First-principles data

crystal & system & functional & remark & result \\
\hline
vacant O site with NH introduced, near the interface of amorphous HfO₂ on amorphous SiO₂ & at a depth of 1.2 Å in amorphous HfO₂ from interface 1 & DFT-r2SCAN & one site in one model; a nearby site is lower; a lower state of another sort isn't counted; a lower structure may be missing; the passivant doesn't stay bonded at the defect; includes a wider rearrangement of the stack; not checked against measurements & NH binding energy (positive = bound) vs. the free radical, charge state +2 before and after 2.96 eV \\
a regular Ge-Ge bond with added NH near the interface of nitrided GeO2 on Ge(001) & 1.1 Å into the Ge from interface 2 & HISS & one site in one model; its rebonding leaves an atom further out short of a bond; a lower structure may be missing; a nearby site is lower; a lower state of another sort isn't counted; not checked against measurements & NH binding energy (positive = bound) vs. the free radical, charge state +1 before and after 3.66 eV \\